First-principles data

| compound | space group | system | theory | remark | result | measured |
|---|---|---|---|---|---|---|
| InGa3P3Sb | P3m1 | (11-20) surface, 6.0 Å film | PBEsol | - | E$_{vac}$ − E$_{CBM}$ 4.6 eV | - |
| Hf2Pd2Au | - | (001) film, about 10 Å thick (on the ordered crystal's own axes), with Ni for the outermost Au | HSE06 | - | calculated band-gap energy 0.0 eV | - |
| BeHg4Te5 | I-4 | - | OFR2 | doubtful: it includes the strain energy of another functional's geometry | ΔH$_{f}$ -0.2 eV per atom | - |
| triclinic intermetallic MgAu$_{8}$Ga$_{2}$ | P$\bar{1}$, triclinic | neutral antisite Ga on the Au sublattice (site 4 of 4), 33 atoms per supercell, pure elements as reference | PET-OMat-S (machine-learned potential) | - | formation energy 0.0 eV | - |
| monoclinic MnCo$_{2}$Bi$_{3}$S$_{6}$ (manganese cobalt bismuth sulfide) | C2/m, monoclinic | - | PET-OMat-S (machine-learned potential) | - | ΔH$_{f}$ -0.4 eV per atom | - |
| tetragonal intermetallic Hf$_{2}$Al(100) surface | I4/mcm, tetragonal | 16.9 Å slab | MS-PBEl | - | work function φ 3.2 eV | - |
| monoclinic Hf$_{2}$CuGe (hafnium copper germanide) | P2$_{1}$/m, monoclinic | - | PET-OMat-S (machine-learned potential) | - | ΔH$_{f}$ -0.5 eV per atom | - |
| orthorhombic intermetallic Ti$_{2}$Ru | Cmcm, orthorhombic | neutral antisite Ti on the Ru sublattice, periodic cell with 36 atoms | r2SCAN | - | density of electronic states g(E) within roughly 0.4 eV on either side of the Fermi level 0.796 states/eV per atom | - |
| triclinic Rb$_{2}$K$_{2}$LiAgAs$_{2}$ | P$\bar{1}$, triclinic | - | PBEsol | - | compression modulus 19 GPa | - |
| monoclinic intermetallic Fe$_{4}$Pt$_{2}$Pd$_{3}$(100) surface | C2/m, monoclinic | 8.0 Å slab | PBEsol | - | work function φ 4.7 eV | - |
| orthorhombic TbSeO$_{3}$Cl(010) surface | Pnma, orthorhombic | 3.5 Å slab | PBEsol+SOC | - | magnetic moment 1.0 Bohr magnetons per atom | - |
| CuAlSSe | Cc | (010) surface, 3.8 Å film | HSE06 | - | calculated band-gap energy 3.7 eV | - |
| C16N8H48BrCl3 | P1 | - | LDA | doubtful: it includes the strain energy of another functional's geometry | excess enthalpy over a mechanical mixture of P21/c C$_{4}$N$_{2}$H$_{12}$Br and P21/c C$_{4}$N$_{2}$H$_{12}$Cl 0.345 meV atom⁻¹ | - |
| tetragonal intermetallic Y$_{2}$TiPt$_{3}$Al$_{4}$ | P$\bar{4}$m2, tetragonal | - | vdW-DF2 | - | density of electronic states g(E) within roughly 0.4 eV on either side of the Fermi level 0.701 states/eV per atom | - |
| tetragonal intermetallic Pt$_{5}$Ag(110) surface | P4/mmm, tetragonal | 3.9 Å slab | r2SCAN | - | surface energy per unit area 1.9 J m-2 | - |
| intermetallic Pd$_{8}$ZnIn$_{2}$ | - | (110) surface slab, around 12 Å in thickness, indices relative to the ordered structure's axes, outermost In exchanged for Hg | PBEsol | - | work function φ 4.7 eV | - |
| bct Sn | I4/mmm | (101) surface, 15.4 Å film | LDA | doubtful: it includes the strain energy of another functional's geometry | surface energy per unit area 0.5 J m-2 | Sn (I41/amd): mean surface energy = 0.685 J/m² (solid-vapour, at the melting point) |
| hexagonal VS (vanadium sulfide) | P$\bar{6}$m2, hexagonal | (11$\bar{2}$0) face, 9.3 Å slab | PBEsol | - | magnetic moment 0.3 Bohr magnetons per atom | - |
| chalcopyrite CuInS2 | I-42d | Gd substituting for In, 1 in 8 | PBEsol | - | lattice parameter a 5.494 Å; lattice constant c 11.12 Å; average distance from the dopant site to its 4 nearest neighbors 2.613 Å; relative variation of the volume per atom 1.104 % | - |
| trigonal intermetallic Co$_{6}$Pd | P$\bar{3}$m1, trigonal | Pt atom occupying a Co lattice site (site 2 of 6), 2.08% Pt substitution | PBEsol | - | density of electronic states g(E) within roughly 0.4 eV on either side of the Fermi level 0.972 states/eV per atom; spin polarisation near the Fermi level -51.67 %; total magnetic moment per cell 79.47 μ_B; maximum spin magnetic moment on a single atom 1.846 μ_B | - |
| tetragonal CaYSe$_{2}$F(100) surface | P4/nmm, tetragonal | 7.9 Å slab | PBEsol | - | surface energy per unit area 0.6 J m-2 | - |
| trigonal intermetallic Ni$_{2}$CoIn$_{2}$ | P$\bar{3}$m1, trigonal | - | r2SCAN | - | mean atomic volume 16 Å^3/atom | - |
| trigonal Ga$_{6}$Al$_{2}$Se$_{5}$S$_{3}$ | P3m1, trigonal | P atom occupying a S lattice site (site 2 of 3), site fraction 1/9 | mTASK | - | total magnetic moment per cell 1 μ_B; maximum spin magnetic moment on a single atom 0.301 μ_B | - |
| orthorhombic GaAlP$_{2}$ (gallium aluminum phosphide) | Pmm2, orthorhombic | neutral Ga vacancy (site 2 of 2), 48 atoms per supercell, pure elements as reference | LDA | doubtful: it includes the strain energy of another functional's geometry | formation energy 4.8 eV | - |
| tetragonal intermetallic Ca$_{4}$MgAg$_{5}$ | P4/mmm, tetragonal | In atom occupying a Mg lattice site, site fraction 1/4 | r2SCAN | - | lattice parameter a 3.622 Å; lattice constant c 18.08 Å; average distance from the dopant site to its 8 nearest neighbors 2.995 Å; relative variation of the volume per atom 0.314 % | - |
| trigonal InAlPSb(11$\bar{2}$0) surface | P3m1, trigonal | 4.2 Å slab | r2SCAN | - | E$_{vac}$ − E$_{CBM}$ 3.7 eV | - |
| monoclinic SbVS$_{4}$ | C2/m, monoclinic | - | r²SCAN+D3(BJ) | - | density of electronic states g(E) within roughly 0.2 eV on either side of the Fermi level 0.307 states/eV per atom; spin polarisation near the Fermi level 76.25 %; maximum spin magnetic moment on a single atom 1.591 μ_B | - |
| orthorhombic TiIrSi (titanium iridium silicide) | Pnma, orthorhombic | - | HSE06 | - | ΔH$_{f}$ -1.1 eV per atom | - |
| tetragonal Ca$_{6}$NbO$_{8}$ (calcium niobium oxide) | I4/mmm, tetragonal | neutral O vacancy (6-fold site), periodic cell with 30 atoms | PBEsol+DMFT | - | maximum dynamically screened moment of a d shell in the paramagnetic state 0.869 μ_B; maximum instantaneous local moment of a d shell 1.478 μ_B | - |
| monoclinic intermetallic Pt$_{5}$Ni$_{4}$(001) surface | C2/m, monoclinic | 7.6 Å slab | HSE06 | doubtful: it includes the strain energy of another functional's geometry | surface energy per unit area 1.8 J m-2 | - |
| trigonal In$_{6}$PAs$_{2}$Sb$_{3}$ | P3m1, trigonal | Te atom occupying an As lattice site (site 2 of 2), site fraction 1/6 | optB88-vdW | doubtful | energy of substitution -0.1 eV | - |
| rhombohedral In$_{3}$Al$_{2}$PSb$_{4}$ | R3m, rhombohedral | - | r²SCAN+D4+SOC | doubtful: it includes the strain energy of another functional's geometry | ΔH$_{f}$ -0.2 eV per atom | - |